At the r²SCAN+rVV10 level, K₂CeUTe₄ (P2/m) shows a Ce spin moment magnitude (with SOC) of 1.07 μ_B, a U spin moment magnitude (with SOC) of 2.64 μ_B and a net μ_spin (SOC) of 3.89 μB per formula unit.

At the r²SCAN+U level, LaMn₂AmO₆ (Pmc2₁) shows a Mn spin moment magnitude (with SOC) of 3.36 μ_B, an Am spin moment magnitude (with SOC) of 5.20 μ_B and a net μ_spin (SOC) of 2.25 μB per formula unit.

According to r2SCAN, Au(BF₄)F (P4/n) has an Au spin moment magnitude (with SOC) of 0.33 μ_B.

At the r2SCAN level, TiNi₂Ir (P4/mmm) shows a Ni spin moment magnitude (with SOC) of 0.35 μ_B and a net μ_spin (SOC) of 0.60 μB per formula unit.

At the r2SCAN level, Ti₂TaMo (F4̄3m) shows a Mo spin moment magnitude (with SOC) of 0.27 μ_B and a net μ_spin (SOC) of 2.19 μB per formula unit.

According to r²SCAN+U, KIn₂NpI₆ (R3) has a Np spin moment magnitude (with SOC) of 3.74 μ_B and a net μ_spin (SOC) of 3.89 μB per formula unit.

According to r2SCAN, NiIr (Pmma) has a Ni spin moment magnitude (with SOC) of 0.00 μ_B.

According to r²SCAN+rVV10, RbUBr₆ (R3̄) has a U spin moment magnitude (with SOC) of 1.09 μ_B.

According to r2SCAN, Ba₂GdPaO₆ (Fm3̄m) has a Gd spin moment magnitude (with SOC) of 6.80 μ_B and a net μ_spin (SOC) of 6.97 μB per formula unit.

At the r2SCAN level, Na3YPu2S6 (C2/m) shows a Pu spin moment magnitude (with SOC) of 4.56 μ_B and a net μ_spin (SOC) of 9.71 μB per formula unit.

At the r²SCAN+U level, Ac₂NiO₄ (I4/mmm) shows a Ni spin moment magnitude (with SOC) of 1.61 μ_B.

According to r2SCAN, ZnPtTaO₆ (P4₂nm) has a Pt spin moment magnitude (with SOC) of 0.15 μ_B and a net μ_spin (SOC) of 0.52 μB per formula unit.

At the r²SCAN+rVV10 level, Cs₂GaNpCl₆ (Fm3̄m) shows a Np spin moment magnitude (with SOC) of 3.53 μ_B.

At the r2SCAN level, WCr₂Pt₈ (Immm) shows a Cr spin moment magnitude (with SOC) of 3.01 μ_B.

According to r²SCAN+rVV10, RbEuSb (P4/nmm) has a Eu spin moment magnitude (with SOC) of 6.88 μ_B and a net μ_spin (SOC) of 6.98 μB per formula unit.

According to r²SCAN+U, CuMnIrO₆ (C2/c) has a Cu spin moment magnitude (with SOC) of 0.65 μ_B, a Mn spin moment magnitude (with SOC) of 2.57 μ_B and an Ir spin moment magnitude (with SOC) of 0.75 μ_B.

At the r2SCAN level, ZnNpF₆·3H₂O (C2/c) shows a Np spin moment magnitude (with SOC) of 2.49 μ_B.

According to r2SCAN, NaAg₂AcF₈ (I422) has an Ag spin moment magnitude (with SOC) of 0.58 μ_B.

At the r2SCAN level, Ta₂V₃Co (R3̄m) shows a Co spin moment magnitude (with SOC) of 1.09 μ_B and a net μ_spin (SOC) of 1.45 μB per formula unit.

According to r²SCAN+rVV10, BaPbMnS₃ (Cmcm) has a Mn spin moment magnitude (with SOC) of 4.06 μ_B.

At the r2SCAN level, Ag2TaV2S6 (P-1) shows a V spin moment magnitude (with SOC) of 1.82 μ_B.

According to r2SCAN, V₆AuSi (Pm3̄) has a V spin moment magnitude (with SOC) of 0.37 μ_B and a net μ_spin (SOC) of 3.12 μB per formula unit.

At the r2SCAN level, Ru₂MnSn (P4/mmm) shows a Mn spin moment magnitude (with SOC) of 3.67 μ_B.

According to r2SCAN, TiTaPd₂ (P4/mmm) has a Ti spin moment magnitude (with SOC) of 0.63 μ_B.

At the r2SCAN level, K₄PbNp₃O₁₂ (Im3̄m) shows a Np spin moment magnitude (with SOC) of 0.88 μ_B.

According to r²SCAN+rVV10, Cs₂U₂TiS₆ (C2/m) has a U spin moment magnitude (with SOC) of 2.02 μ_B, a Ti spin moment magnitude (with SOC) of 0.95 μ_B and a net μ_spin (SOC) of 5.77 μB per formula unit.

At the r²SCAN+U level, SnVO₄ (Cmmm) shows a V spin moment magnitude (with SOC) of 0.83 μ_B and a net μ_spin (SOC) of 1.00 μB per formula unit.

According to r2SCAN, MnAu6Sn (C2/m) has a Mn spin moment magnitude (with SOC) of 4.33 μ_B and a net μ_spin (SOC) of 4.43 μB per formula unit.

At the r²SCAN+U level, NiOsF₆ (R3̄) shows a Ni spin moment magnitude (with SOC) of 1.73 μ_B and an Os spin moment magnitude (with SOC) of 0.94 μ_B.

According to r²SCAN+U, NiPtO₂ (R3̄m) has a Ni spin moment magnitude (with SOC) of 1.40 μ_B, a Pt spin moment magnitude (with SOC) of 0.20 μ_B and a net μ_spin (SOC) of 1.04 μB per formula unit.

According to r2SCAN, ScTa2Fe9 (R-3m) has a Sc spin moment magnitude (with SOC) of 0.42 μ_B, a Ta spin moment magnitude (with SOC) of 0.62 μ_B and a net μ_spin (SOC) of 18.39 μB per formula unit.

At the r²SCAN+U level, CaBiNiO₅ (P2₁/c) shows a Ni spin moment magnitude (with SOC) of 1.94 μ_B.